DFT results

monoclinic Zn4Ga6AlIn5 (C2/m) by HSE06 hybrid DFT -> N(E) within ~0.4 eV of E_F 0.328 states/eV per atom
Ga7AlN6P2 (P3m1), Sn substituting for P (next to 1 Al and 3 Ga), 1 in 8 by r²SCAN+SOC -> N(E) within ~0.4 eV of E_F 0.070 states/eV per atom